magnesium beryllium bromide MgBe2Br6 [C2/c]
functional: r²SCAN+rVV10 shifted to the HSE06 gap
refractive index in the long-wavelength limit: 1.81
ε∞: 3.26
real part of the complex refractive index at 589 nm: 1.84
static electronic birefringence: 0.017
birefringence at 589 nm: 0.017
Abbe number (νd): 38

cesium lead tin sulfide Cs2PbSn2S4 [C2/m]
functional: r²SCAN+rVV10 shifted to the HSE06 gap
refractive index in the long-wavelength limit: 2.74
ε∞: 7.52
real part of the complex refractive index at 589 nm: 3.15
static electronic birefringence: 0.519
birefringence at 589 nm: 1.230
E_onset (direct absorption, α = 1/μm): 1.43 eV